Simulation summary

[DFT-HSE06] Cs2MgI4 (100) surface (I4/mmm), 8.7 Å thick film: average distance from each atom to its closest neighbor = 3.171 Å, z_max − z_min of the slab's atomic positions = 6.389 Å, shortest interatomic distance = 2.826 Å
[DFT-r2SCAN] PdAgS4 (010) surface (P2/c), 3.9 Å thick film: DOS near EF (about ±0.2 eV) = 0.387 states/eV per atom
[DFT-r2SCAN] Rb4BeP2 (11-20) surface (R-3m), 11.5 Å thick film: IP = 2.4 eV
[DFT-HSE06] IrGaGe2 (110) surface (Cmcm), 3.6 Å thick film (remark: doubtful: it includes the strain energy of another functional's geometry): surface energy per unit area = 1.0 J m⁻²
[r²SCAN+SOC] Ti2PdAl8 (P4/mmm): DOS near EF (about ±0.4 eV) = 0.451 states/eV per atom
[DFT-PBEsol] Fe2Pd6Cu (Fmmm), (001) surface, 11.6 Å film: surface energy per unit area = 2.0 J m⁻²
[SevenNet-0 (machine-learned potential)] Li6AsSb (P-6m2): bulk modulus B = 31 GPa
[optPBE-vdW] TiCu2Al (10-10) surface (P63/mmc), 3.5 Å thick film: DOS near EF (about ±0.2 eV) = 1.188 states/eV per atom